DFT results

Zr(NEtMe)4 adsorbed on bare cubic TaN(100), distorted (coverage 0.65 per nm², intact) was studied in r²SCAN+rVV10 (remark: the thin slab distorts; the surface is metastable, as it has a lower form), where its min. d(N–Ta), adsorbate N to surface Ta equals 2.33 Å, its min. d(Zr–N), adsorbate Zr to surface N equals 2.09 Å, its largest change in Zr-N bond length on adsorption equals 0.259 Å, its largest change in C-N bond length on adsorption equals 0.034 Å and its largest change in C-H bond length on adsorption equals -0.010 Å.